Computed values

DFT-PBEsol run on GaIn2Sb3 (space group Imm2) finished: unit cell dimension a = 4.507 Å, lattice parameter b = 13.53 Å, cell length c = 6.392 Å, ρ = 5.662 g/cc, average nearest-neighbor distance ⟨d_NN⟩ = 2.707 Å
DFT-PBE run on Al2N7Sc5 (space group R-3m), under biaxial strain of +1.5% in the (0001) plane finished: unit cell dimension a = 3.161 Å, cell length c = 53.04 Å, ρ = 4.090 g/cc, average nearest-neighbor distance ⟨d_NN⟩ = 2.211 Å, minimum first-shell distance around N = 2.143 Å, longest N bond length in the first coordination shell = 2.248 Å
DFT-PBEsol run on wurtzite GaN, P = 4 GPa finished: unit cell dimension a = 3.160 Å, cell length c = 5.149 Å, ρ = 6.245 g/cc, average nearest-neighbor distance ⟨d_NN⟩ = 1.932 Å, minimum first-shell distance around Ga = 1.932 Å, longest Ga bond length in the first coordination shell = 1.939 Å; vs experimental value: GaN (P63mc) at ambient pressure: density = 6.1 g/cm³ (298 K); GaN (hexagonal, P63mc) at ambient pressure: a = 3.18, c = 5.17 Å (300 K)
DFT-PBEsol run on Cl6IrRu, freestanding sheet finished: unit cell dimension a = 5.983 Å, average nearest-neighbor distance ⟨d_NN⟩ = 2.334 Å, separation of the outermost nuclei along the surface normal = 2.602 Å, minimum first-shell distance around Ir = 2.333 Å, longest Ir bond length in the first coordination shell = 2.333 Å
rev-vdW-DF2 run on AlB3N2P2 (space group P3m1) finished: unit cell dimension a = 3.057 Å, cell length c = 13.68 Å, ρ = 2.242 g/cc, average nearest-neighbor distance ⟨d_NN⟩ = 1.765 Å
DFT-PBE run on CGeSi2 (space group P63mc), under biaxial strain of +3% in the (0001) plane finished: unit cell dimension a = 3.582 Å, cell length c = 11.79 Å, ρ = 3.569 g/cc, average nearest-neighbor distance ⟨d_NN⟩ = 2.077 Å, minimum first-shell distance around Ge = 2.314 Å, longest Ge bond length in the first coordination shell = 2.400 Å
DFT-PBEsol run on cubic perovskite BaO3Ti finished: unit cell dimension a = 3.979 Å, ρ = 6.149 g/cc, average nearest-neighbor distance ⟨d_NN⟩ = 2.154 Å, minimum first-shell distance around Ba = 2.813 Å, longest Ba bond length in the first coordination shell = 2.813 Å; vs experimental value: a = 4.009 Å (cubic, above 120 C transition), density = 6.02 g/cm³ (cubic)
PBE+U run on BaErMn4O7 (space group P1) finished: unit cell dimension a = 6.401 Å, lattice parameter b = 6.421 Å, cell length c = 6.430 Å